{"formula": "ZnTe", "sg": "F-43m", "xc": "DFT (r2SCAN)", "relative energy vs. the wurtzite polymorph [meV/atom]": -6.35}